Calculated properties

At the r²SCAN, for the best-conducting or the mean polarisation level, CaSc3O2N2 (Cmmm, orthorhombic) shows a lowest plasmon energy (best-conducting or mean polarization) of 1.92 eV.